[r2SCAN] Ba₅Nb₂O₉(O₂) (C2/c), (111) face: γ_surf = 0.83 J m-2
[anisotropic Eliashberg theory in r2SCAN] Ga₄Se₃S₂ (C2/m): T_c (anisotropic Eliashberg, r2SCAN, any SOC correction included) = 2.0 K
[r2SCAN] V₃AlC₂ (P6₃/mmc): electron–phonon coupling constant times mean square phonon energy (r2SCAN, including any spin–orbit correction) = 735 meV², logarithmic average phonon frequency ω_log in r2SCAN, including any spin-orbit correction = 41.6 meV, pair-breaking current density in the absence of defects = 0.00 MA/cm²
[HSE06] B20 RuGe: a-axis lattice thermal conductivity at 300 K (BTE, HSE06) = 11.70 W/(m·K), κ_ph,b (300 K, HSE06 BTE) = 11.70 W/(m·K), phonon thermal conductivity along c at 300 K from Boltzmann transport calculations with the HSE06 hybrid functional = 11.70 W/(m·K), Λ at κ_cum/κ_L = 0.5 (HSE06 phonon BTE, 300 K) = 40.7 nm, orientation-averaged phonon thermal conductivity at 300 K excluding phonon-isotope scattering (BTE with the HSE06 hybrid functional) = 12.42 W/(m·K), 4-phonon scattering normalised by total scattering for heat-transporting modes at 300 K (phonon Boltzmann equation, HSE06 hybrid DFT) = 3.0 %
[r2SCAN+rVV10] GeTe₂ (P2₁/c), temperature: 300: lattice thermal conductivity along the most conductive direction at 300 K (BTE, r2SCAN) = 0.88 W/(m·K), Tr(κ_L)/3 of the isotopically pure material at 300 K (BTE, r2SCAN functional) = 0.56 W/(m·K), Γ_4ph/Γ_total of heat-carrying phonons at 300 K (r2SCAN, BTE) = 18.6 %, phonon MFP at 50% of cumulative κ_L at 300 K from the Boltzmann transport equation with r2SCAN = 4.8 nm, κ_ph,a (300 K, r2SCAN BTE) = 0.35 W/(m·K), lattice thermal cond. κ_latt ∥ b (T = 300 K, r2SCAN, Boltzmann eq.) = 0.46 W/(m·K)
[r2SCAN+U+rVV10, with HSE06's ε∞] Ca₂TiWO₆ (P2₁/c): static dielectric constant κ = 30.3
[r2SCAN] CuHg2BS4 (I-4): compression modulus = 81 GPa
[PBEsol] YPt4 (Imma): formation enthalpy = -0.76 eV/atom
[r2SCAN] Zr₂Ir₃Si₅ (Ibam): crystal density = 9.52 g/cm^3, formation energy ΔE_cp relative to the most competing phases = 4 meV per atom, E_coh per atom = 6.51 eV/atom, electronic density of states at the Fermi level N(E_F) = 0.23 per eV per atom
[anisotropic Eliashberg theory in PBEsol, with spin-orbit coupling] Pt₃Te₈ (R3̄): superconducting transition temperature from anisotropic Eliashberg theory including spin-orbit coupling = 2.7 K
[r2SCAN, from the optical spectrum] La₄Bi₃Se (P2/c): plasma frequency of the conduction electrons = 2.91 eV
[anisotropic Eliashberg theory in r2SCAN] SrGaGe (P63/mmc): T_c (anisotropic Eliashberg, r2SCAN, any SOC correction included) = 3.7 K